Simulation summary

At the HSE06 level, rhenium on the indium site in zinc-blende InP (charge-state-specific ground-state geometry) shows a diagonal component of the isotropic elastic dipole tensor, P11 = P22 = P33 (charge state +1, EF at VBM, positive for lattice expansion) of -5.0 eV.